First-principles data

We ran rev-vdW-DF2 on the band of the S-H stretch of SH bonded to Hf (one mode per cell) at the reacting site after the step O-Hf(OMe)3* + H2S → O-Hf(OMe)2(SH)* + MeOH (earlier: Hf(OMe)4 monomer binds at O-H and loses OMe as MeOH) on (101) surface of α-cristobalite SiO₂ with 4.9 Q³ silanols/nm² (1.6 nm² surface cell) (remark: not checked against measurements; the product may have lower forms) and found that its infrared intensity (per cell, field normal to the surface) is 0.1 km/mol.